Simulation summary

At the r²SCAN level, an In atom (bonded to 5 O; to 6 O without the defect; 1.89 Å from the defect) at an O vacancy (charge 0; the missing O was bonded to 2 In and 1 Zn; nearest metals Zn at 1.6 Å, In at 1.9 Å, In at 1.9 Å, Ga at 3.3 Å and Zn at 3.6 Å) in amorphous InGaZnO4 (cooled at 3 K/ps) (remark: such values missed their lab check, which had only other elements; a learned potential made the glass) shows a quadrupole coupling C_Q of ¹¹⁵In of 137 MHz and a field-gradient asymmetry η of 0.72.
At the a collision-limit estimate on ωB97M-V//PBE0-D3(BJ) level, the gas-phase reaction TeCl(NMe2) → TeCl + NMe2 (remark: not checked against measurements; spin-orbit coupling is treated only roughly) shows a log10 of an upper bound on the high-pressure rate constant in s⁻¹ (200 °C) of -2.2, a log10 of an upper bound on the high-pressure rate constant in s⁻¹ (300 °C) of 1.4 and a log10 of an upper bound on the high-pressure rate constant in s⁻¹ (400 °C) of 3.9.
At the ωB97M-V/SMD//B3LYP-D4 level, transition state 3 of the GeH2(OH)-SiH3 + OH⁻ reaction in water (Ge–Si scission pathway, cluster model of SiGe) (3 further explicit waters, etchant at 1 mol/L, associative path; at this point: H transfer) shows an intrinsic atomic orbital charge on the central Ge of 1.12 e and an intrinsic atomic orbital charge on the leaving Si of 0.04 e.
At the r²SCAN with HSE06 band edges level, W incorporated on the B sublattice (W_B) in zinc blende BP (with the pure elements as reservoirs) (remark: not converged with the cell's size; not checked against measurements) shows a formation energy with Fermi level in mid gap of 5.88 eV and a most stable charge with Fermi level in mid gap of 0.00 e.
At the r²SCAN level, an O atom (bonded to 2 In and 1 Ga; 2.70 Å from the defect) at an O vacancy (charge 0; the missing O was bonded to 2 In and 1 Ga; nearest metals Ga at 1.6 Å, In at 1.8 Å, In at 1.9 Å, In at 3.1 Å and Ga at 3.3 Å) in amorphous indium gallium zinc oxide with an atomic ratio of In:Ga:Zn = 4:2:3 (remark: not checked against measurements; a learned potential made the glass; with the core hole its sign may differ) shows an initial-state O 1s binding-energy shift (relative to its element's mean in the defect-free film) of -0.32 eV and an initial-state O 1s binding-energy shift (relative to the same atom without the defect) of 0.18 eV.
At the LDA level, wurtzite-type ZnO with sodium substituted on 4.17% and gallium on 4.17% of the cation sites (stress-free, one quasi-random Zn44Na2Ga2O48 cell, single domain) (remark: the same calculation in r2SCAN+rVV10 missed its lab check) shows a piezoelectric constant d33 of 12.0 pm/V, a piezoelectric constant d31 of -6.0 pm/V, a piezoelectric constant d15 of -13.8 pm/V and a piezoelectric constant d33,f of a clamped film (along c) of 5.75 pm/V.
At the harmonic transition-state theory on optB88-vdW//rev-vdW-DF2 level, the reaction CH3N(C)CH2CNC* → CH3N(C)CH2C* + CN* on Ni(111) (remark: the same calculation in rev-vdW-DF2 missed its lab check on barriers) shows a log10 of the forward rate constant in s⁻¹ (200 °C) of 8.8, a log10 of the forward rate constant in s⁻¹ (300 °C) of 9.6, a log10 of the forward rate constant in s⁻¹ (400 °C) of 10.2 and a log10 of the backward rate constant in s⁻¹ (300 °C, per site at unit coverages) of 5.7.
At the r²SCAN + T-matrix and Boltzmann transport level, H on O's site in monoclinic HfO2 (space group P21/c) (threefold O site, charge -1, H relaxed off the site, no free-carrier scattering, 1e20 defects/cm³, averaged over directions) (remark: this method missed its lab check on dopants that give free carriers; the defect's scattering is probably a little low; the change in the bonds probably reaches beyond the atoms calculated; the host's anharmonic force constants fit less well than usual) shows a lattice thermal conductivity at 300 K (free paths limited by boundaries to 20 nm) of 4.58 W/(m K), a lattice thermal conductivity at 300 K (free paths limited by boundaries to 100 nm) of 6.56 W/(m K) and a lattice thermal conductivity at 300 K (free paths limited by boundaries to 1000 nm) of 8.84 W/(m K).
At the CCSD(T)//ωB97X-D3(BJ) level, the gas-phase dissociative ionization e⁻ + IrCl3Br → IrCl3⁺ + Br + 2 e⁻ (remark: not checked against measurements; includes a large, rough spin-orbit shift; a ground state's spin is unsure) shows a thermochemical threshold energy at 0 K of 11.10 eV.
At the binary-encounter-Bethe (BEB) theory on Hartree-Fock orbitals with an ωB97M-V threshold level, gaseous O2 (name: oxygen) (remark: not checked against measurements; its ionization threshold is unsure) shows an electron energy at the peak of the ionization cross section of 109 eV.
According to ωB97M-V//PBE0-D3(BJ), the gas-phase reaction Al(acac)Cl2 → Al(CH3C(O)CHC(CH2)O)Cl + HCl (acac: acetylacetonate) (remark: not checked against measurements) has a reaction enthalpy at 298 K of 296.2 kJ/mol.
At the r²SCAN+rVV10 level, TiO2 in the α-PbO2 structure with 2 Ti replaced by Dy and 1 oxygen vacancy in a cell of 12 formula units (lowest arrangement found, stress-free) (remark: this method missed its lab check; the rutile cell is partly reconstructed; the rutile cell can't hold a distortion that may lower it; the α-PbO2-type cell is partly reconstructed; these methods wrongly put other TiO2 phases below rutile; the α-PbO2-type cell's phonons weren't tested) shows an energy relative to the rutile phase of -88.6 meV per formula unit.